Calculated properties

Crystal, System, Method, Remark, Result
reaction MoO2(acac)2* → MoO2(acac)* + acac* on Mo(321) precovered with 9.0 NH per nm², "1.67 nm² cell, acac: acetylacetonate", harmonic transition-state theory on rev-vdW-DF2, "this method missed its lab check on clean surfaces' barriers; the layer rearranges into a higher form than its reference, and a lower one may exist; the barrier may be far too high, as the path may not begin at the reactant's lowest pose; the surface itself rearranges; the search may have missed a lower arrangement of the layer; only an estimate, as no saddle converged; may be too fast, as any rise to the separated fragments isn't counted", base-10 logarithm of the forward reaction rate constant in s⁻¹ at 200 °C -0.5; base-10 logarithm of the forward reaction rate constant in s⁻¹ at 300 °C 1.9; base-10 logarithm of the forward reaction rate constant in s⁻¹ at 400 °C 3.6
*CH3C + *O → *CH2C + *OH on Ir(100), -, harmonic transition-state theory on RPBE//rev-vdW-DF2, -, "log10 of the forward rate coefficient in s⁻¹ per surface site at 200 °C, for unit coverages of the reactants 2.5; log10 of the forward rate coefficient in s⁻¹ per surface site at 300 °C, for unit coverages of the reactants 4.1; log10 of the forward rate coefficient in s⁻¹ per surface site at 400 °C, for unit coverages of the reactants 5.3; log10(k_rev/s⁻¹) at 300 °C, per site at unit coverages 6.5"
the reaction H2O* → OH* + H* on Ru(10-15) precovered with 2.4 Me-amd per nm², "1.69 nm² cell, Me-amd: N,N'-dimethylacetamidinate", harmonic transition-state theory on RPBE//rev-vdW-DF2, -, "base-10 logarithm of the forward reaction rate constant in s⁻¹ at 200 °C 8.8; base-10 logarithm of the forward reaction rate constant in s⁻¹ at 300 °C 9.5; base-10 logarithm of the forward reaction rate constant in s⁻¹ at 400 °C 10.0; log10(k_rev/s⁻¹) at 300 °C, per site at unit coverages 5.4"
"C54-TiSi2(111) surface step SiH2I2(a) → SiH2I(a) + I(a) (Si-terminated, 10.3 CH3/nm² preadsorbed)", surface cell area 1.36 nm², harmonic transition-state theory on RPBE//rev-vdW-DF2, "the surface itself rearranges; the layer rearranges into a lower form than its reference; the layer has a lower arrangement that the search missed; counts from the reactant's rearranged layer; may include a further rebuilding of the surface; the barrier may be too low, as DFT didn't follow the whole path; the reactant is unbound in this method, so this means little", base-10 logarithm of the forward reaction rate constant in s⁻¹ at 200 °C -6.5; base-10 logarithm of the forward reaction rate constant in s⁻¹ at 300 °C -2.9; base-10 logarithm of the forward reaction rate constant in s⁻¹ at 400 °C -0.4
elementary step SiF2I* → SiF2* + I* at the Co/Si-terminated (110) surface of CoSi2, -, harmonic transition-state theory on RPBE//rev-vdW-DF2, -, "base-10 logarithm of the forward reaction rate constant in s⁻¹ at 200 °C 11.0; base-10 logarithm of the forward reaction rate constant in s⁻¹ at 300 °C 11.4; base-10 logarithm of the forward reaction rate constant in s⁻¹ at 400 °C 11.6; log10(k_rev/s⁻¹) at 300 °C, per site at unit coverages 12.3"
the reaction Zn(C2H5)* + WOF4* → Zn(C2H5)F* + WOF3* on W(110), -, harmonic transition-state theory on rev-vdW-DF2, "this method missed its lab check on barriers; a lower path, on which other bonds change too, may exist; only an estimate, as no saddle converged", "log10 of the forward rate coefficient in s⁻¹ per surface site at 200 °C, for unit coverages of the reactants 0.8; log10 of the forward rate coefficient in s⁻¹ per surface site at 300 °C, for unit coverages of the reactants 3.0; log10 of the forward rate coefficient in s⁻¹ per surface site at 400 °C, for unit coverages of the reactants 4.5"
the reaction HCHO* → CH2* + O* on Rh(111) precovered with 9.9 CO per nm², 1.01 nm² cell, harmonic transition-state theory on RPBE//rev-vdW-DF2, "the reactant is unbound in this method, so this means little", base-10 logarithm of the forward reaction rate constant in s⁻¹ at 200 °C -6.2; base-10 logarithm of the forward reaction rate constant in s⁻¹ at 300 °C -3.0; base-10 logarithm of the forward reaction rate constant in s⁻¹ at 400 °C -0.8
elementary step Al(CH3)2Cl* → Al(CH3)2* + Cl* at the Al/Ru-terminated (110) surface of RuAl, -, harmonic transition-state theory on optB88-vdW//rev-vdW-DF2, "the same calculation in rev-vdW-DF2 missed its lab check on barriers; it probably has a faster way to split; no saddle, as the path falls straight to the products", "base-10 logarithm of the forward reaction rate constant in s⁻¹ at 200 °C 12.5; base-10 logarithm of the forward reaction rate constant in s⁻¹ at 300 °C 12.4; base-10 logarithm of the forward reaction rate constant in s⁻¹ at 400 °C 12.4; log10(k_rev/s⁻¹) at 300 °C, per site at unit coverages 11.9; log10 of the reactive sticking probability at 300 °C 0.0"
"Al–I bond cleavage in surface-bound Al(N(CH3)2)2I, giving adsorbed Al(N(CH3)2)2 and adsorbed I, on Al-terminated D023 ZrAl3(110)", -, harmonic transition-state theory on rev-vdW-DF2, this method missed its lab check on barriers, "base-10 logarithm of the forward reaction rate constant in s⁻¹ at 200 °C 9.3; base-10 logarithm of the forward reaction rate constant in s⁻¹ at 300 °C 9.9; base-10 logarithm of the forward reaction rate constant in s⁻¹ at 400 °C 10.3; log10(k_rev/s⁻¹) at 300 °C, per site at unit coverages 8.0; log10 of the reactive sticking probability at 300 °C 0.0"
"MoO2Br2* → MoO2Br* + Br* on H-precovered, Si-terminated tetragonal MoSi2(112) (7.3 H/nm²)", surface cell area 1.24 nm², harmonic transition-state theory on r2SCAN+rVV10//rev-vdW-DF2, "the same calculation in rev-vdW-DF2 missed its lab check on clean surfaces' barriers; the surface itself rearranges; the layer rearranges into a higher form than its reference, and a lower one may exist; the saddle has no imaginary mode on a rigid slab; may be too fast, as any rise to the separated fragments isn't counted", base-10 logarithm of the forward reaction rate constant in s⁻¹ at 200 °C 1.6; base-10 logarithm of the forward reaction rate constant in s⁻¹ at 300 °C 3.5; base-10 logarithm of the forward reaction rate constant in s⁻¹ at 400 °C 4.8
reaction Mo(CO)* → Mo* + CO* on Mo/N-terminated β-Mo2N(001), -, harmonic transition-state theory on r2SCAN+rVV10//rev-vdW-DF2, the same calculation in rev-vdW-DF2 missed its lab check on barriers; an earlier saddle may be higher, "base-10 logarithm of the forward reaction rate constant in s⁻¹ at 200 °C 9.0; base-10 logarithm of the forward reaction rate constant in s⁻¹ at 300 °C 9.8; base-10 logarithm of the forward reaction rate constant in s⁻¹ at 400 °C 10.3; log10(k_rev/s⁻¹) at 300 °C, per site at unit coverages 11.7"